| formula | case | method | remark | bond length averaged over the stretching bonds [Å] |
|---|---|---|---|---|
| SiO$_2$(101) (α-cristobalite, 4.9 single silanols/nm²) | band of the O-H stretch of OH bonded to Hf (mixed with the O-H stretch of OH bonded to Hf and In; one mode per cell) at the reacting site after the step Hf-O-H* + InMe3 → Hf-O-InMe2* + CH4 (earlier: HfCl4 binds at O-H and loses Cl as HCl, then H2O replaces the grafted group's Cl with OH, releasing HCl (three times)), 1.6 nm² surface cell | DFT-PBEsol | the product may have lower forms | 0.969 |